First-principles data

With PET-MAD, anharmonic (SCPH), static frequency at 300 K, on a structure that the potential relaxed and DFT didn't, we obtain for Ga3VO7 [R3m] (temperature: 300) a static frequency of the lowest-lying zone-centre optic mode at 300 K by SCPH with a machine-learning interatomic potential of 32 cm⁻¹. Calculations on chalcopyrite silver aluminium selenide (temperature: 300) with PET-OMAD, anharmonic (SCPH), static frequency at 300 K, on a structure that the potential relaxed and DFT didn't yield a static frequency of the lowest-lying zone-centre optic mode at 300 K by SCPH with a machine-learning interatomic potential of 24 cm⁻¹.